hafnium nitride (space group Fm-3m), I interstitial defect, most stable configuration, I on the site of a displaced N atom, 6 Hf and 12 N neighboring I, host N left off lattice positions, I from HI with H2 evolution | RPBE on rescaled r²SCAN geometries (remark: not checked against measurements; the lowest interstitial has a host atom off its site, which may take a high barrier to reach; the small cell strains the interstitial, raising its energy) | dissolution energy neglecting zero-point vibrations: 13.66 eV | solution energy with zero-point vibrational energy (ZPVE) evaluated at the r2SCAN level: 13.70 eV
Ni atom inserted into amorphous La2Hf2O7, charge state +2, E_F at midgap, averaged over the lowest-energy site of each cell | PBEsol on r²SCAN geometries (remark: not checked against measurements; a learned potential made the glass) | incorporation energy with respect to bulk Ni: 2.00 eV | E_sol (ref. free Ni atom): -3.46 eV
ZrC (space group Fm-3m), Ir on Zr's site, rich limits set by the pure elements or spontaneous vacancies, ignoring other compounds | optB86b-vdW on r²SCAN geometries (remark: not checked against measurements) | Ir impurity formation energy in the Zr-rich limit, referenced to bulk Ir: 3.71 eV | Ir impurity formation energy in the C-rich limit, referenced to bulk Ir: 2.52 eV
molybdenum (space group Im-3m), substitutional Y | RPBE on r²SCAN geometries (remark: not checked against measurements) | E_sol(Y) vs. bulk Y: 1.52 eV